## perovskite-structured CaZrO3, P21/m film in (001) orientation, strained -3% along both in-plane directions
r2SCAN+rVV10 results
remark: not checked against measurements
average bond length at the Ca sites: 2.397 angstrom
minimum bond length around Ca: 2.267 angstrom
effective coordination number of Ca: 6.3
largest Ca displacement magnitude u_max from ideal positions: 0.33 angstrom
average bond length at the Zr sites: 2.077 angstrom
minimum bond length around Zr: 2.050 angstrom

## CaSnO3 with the defect pyrochlore structure, stress-free, space group Fd-3m
r2SCAN+rVV10 results
remark: not checked against measurements; the defect-pyrochlore cell's phonons weren't tested
average bond length at the Ca sites: 2.463 angstrom
effective coordination number of Ca: 6
average bond length at the Sn sites: 2.062 angstrom
effective coordination number of Sn: 6

## perovskite-structured CaTiO3, fully relaxed, space group Pnma
r2SCAN+rVV10 results
remark: not checked against measurements
average bond length at the Ca sites: 2.462 angstrom
effective coordination number of Ca: 7.7
average bond length at the Ti sites: 1.953 angstrom
effective coordination number of Ti: 6

## (La, Ga) co-substituted perovskite CaTiO3 (4 La on Ca sites and 4 Ga on Ti sites per 8 formula units), one SQS supercell relaxed to zero stress, P1 symmetry
r2SCAN+rVV10 results
remark: not checked against measurements
average bond length at the Ca sites: 2.517 angstrom
minimum bond length around Ca: 2.339 angstrom
effective coordination number of Ca: 7.8
largest Ca displacement magnitude u_max from ideal positions: 0.27 angstrom
average bond length at the La sites: 2.563 angstrom
minimum bond length around La: 2.345 angstrom

## perovskite-structured CaHfO3, P21/m film in (001) orientation, strained -2% along both in-plane directions
r2SCAN+rVV10 results
remark: not checked against measurements
average bond length at the Ca sites: 2.412 angstrom
minimum bond length around Ca: 2.280 angstrom
effective coordination number of Ca: 6.4
largest Ca displacement magnitude u_max from ideal positions: 0.31 angstrom
average bond length at the Hf sites: 2.065 angstrom
minimum bond length around Hf: 2.047 angstrom